First-principles data

SrAu5In (110) surface (space group #119) by the study of adsorption in BEEF-vdW (on RPBE's structures) → Bayesian error estimate σ for the adsorption energy of hydrogen (BEEF-vdW) 0.22 eV, Bayesian error estimate σ for the adsorption energy of oxygen (BEEF-vdW) 0.26 eV, σ_BEEF-vdW(ΔE_ads(H) − ΔE_ads(O)) 0.38 eV
Li3Ni4CrO8 (11-1) surface (space group #12) by the study of adsorption in BEEF-vdW (on RPBE's structures) → Bayesian error estimate σ for the adsorption energy of hydrogen (BEEF-vdW) 0.23 eV, Bayesian error estimate σ for the adsorption energy of oxygen (BEEF-vdW) 0.37 eV, σ_BEEF-vdW(ΔE_ads(H) − ΔE_ads(O)) 0.56 eV
IrCu (001) surface (space group #129) by the study of adsorption in BEEF-vdW (on RPBE's structures) → Bayesian error estimate σ for the adsorption energy of hydrogen (BEEF-vdW) 0.13 eV, σ(E_ads) of CO from the BEEF-vdW ensemble 0.13 eV, BEEF-vdW ensemble spread of the difference between the H* and CO* binding energies 0.06 eV
ZrPt8 (space group I4/mmm), (301) surface by the study of adsorption in BEEF-vdW (on RPBE's structures) → Bayesian error estimate σ for the adsorption energy of hydrogen (BEEF-vdW) 0.07 eV, Bayesian error estimate σ for the adsorption energy of sulfur (BEEF-vdW) 0.25 eV, σ_BEEF-vdW(ΔE_ads(H) − ΔE_ads(S)) 0.23 eV
B1 ZrC (100) surface, slab: large by the study of adsorption in BEEF-vdW (on RPBE's structures) → Bayesian error estimate σ for the adsorption energy of hydrogen (BEEF-vdW) 0.11 eV
MnNi2 (116) surface (space group #141) by the study of adsorption in BEEF-vdW (on RPBE's structures) → Bayesian error estimate σ for the adsorption energy of hydrogen (BEEF-vdW) 0.08 eV, Bayesian error estimate σ for the adsorption energy of nitrogen (BEEF-vdW) 0.32 eV, σ_BEEF-vdW(ΔE_ads(H) − ΔE_ads(N)) 0.27 eV
Fe2Al3 (001) surface (space group #139) by the study of adsorption in BEEF-vdW (on RPBE's structures) → Bayesian error estimate σ for the adsorption energy of hydrogen (BEEF-vdW) 0.14 eV, Bayesian error estimate σ for the adsorption energy of nitrogen (BEEF-vdW) 0.29 eV, σ_BEEF-vdW(ΔE_ads(H) − ΔE_ads(N)) 0.24 eV
W2B (001) surface (space group #140) by the study of adsorption in BEEF-vdW (on RPBE's structures) → Bayesian error estimate σ for the adsorption energy of hydrogen (BEEF-vdW) 0.06 eV
Ni6SiAs (112) surface (space group #123), slab: large by the study of adsorption in BEEF-vdW (on RPBE's structures) → Bayesian error estimate σ for the adsorption energy of hydrogen (BEEF-vdW) 0.09 eV
W2Si (101) surface (space group #70) by the study of adsorption in BEEF-vdW (on RPBE's structures) → Bayesian error estimate σ for the adsorption energy of hydrogen (BEEF-vdW) 0.07 eV
NaZnGe (011) surface (space group #44) by the study of adsorption in BEEF-vdW (on RPBE's structures) → Bayesian error estimate σ for the adsorption energy of hydrogen (BEEF-vdW) 0.09 eV, σ(E_ads) of CO from the BEEF-vdW ensemble 0.12 eV, BEEF-vdW ensemble spread of the difference between the H* and CO* binding energies 0.12 eV
Zr2N (space group I41/amd), (100) surface, slab: large by the study of adsorption in BEEF-vdW (on RPBE's structures) → Bayesian error estimate σ for the adsorption energy of hydrogen (BEEF-vdW) 0.15 eV
eta6-Cu5Sn4 (100) surface by the study of adsorption in BEEF-vdW (on RPBE's structures) → Bayesian error estimate σ for the adsorption energy of hydrogen (BEEF-vdW) 0.10 eV
Mn3Al2Ge (131) surface (space group #65) by the study of adsorption in BEEF-vdW (on RPBE's structures) → Bayesian error estimate σ for the adsorption energy of hydrogen (BEEF-vdW) 0.08 eV, Bayesian error estimate σ for the adsorption energy of nitrogen (BEEF-vdW) 0.28 eV, σ_BEEF-vdW(ΔE_ads(H) − ΔE_ads(N)) 0.24 eV
Co2Al (11-20) surface (space group #164) by the study of adsorption in BEEF-vdW (on RPBE's structures) → Bayesian error estimate σ for the adsorption energy of hydrogen (BEEF-vdW) 0.07 eV, σ(E_ads) of CO from the BEEF-vdW ensemble 0.12 eV, BEEF-vdW ensemble spread of the difference between the H* and CO* binding energies 0.07 eV